Calculated properties

crystal & symmetry & system & theory & remark & result \\
\hline
4H-SiC & - & pair made of a fluorine-on-carbon substitution and a scandium-on-silicon substitution, 4H polytype, charge -1, C1 symmetry, atom: the defect's F, with 1 Si and 1 Sc as neighbours & RPBE at r²SCAN's lattice & - & single-atom (Einstein) wavenumber (stiffest axis, with all other atoms held) 687 cm-1 \\
low-cristobalite SiO2(101) (single-silanol coverage: 4.9 nm⁻²) & - & band of the C-N stretch of N bonded to C and Mo (mixed with the rock of CH3 bonded to C; skeletal bend at C bonded to three C and N; the lower in wavenumber of 2 such; one mode per cell) at the reacting site after the step O-H* + Mo(NtBu)2(NMe2)2 → O-Mo(NtBu)2(NMe2)* + HNMe2, 1.6 nm² surface cell & PBEsol & such values missed their lab check in r2SCAN+rVV10; the product may have lower forms & harmonic wavenumber 1182 cm-1 \\
an O vacancy with 2 N in place of 2 O beside it near the interface of amorphous HfO2 on amorphous InGa3Zn2O8 & - & 0.2 Å into the amorphous HfO2 from interface 1 & HSE06 & one site in one model & net spin moment (charge state +6) 0.00 μB \\
ZrSi2 & #63 & vacancy-mediated ruthenium diffusion, Zr-site substitution with a V_Zr partner, c < a < b setting & r2SCAN & not checked against measurements & solute-vacancy binding energy (positive if they attract) 0.17 eV \\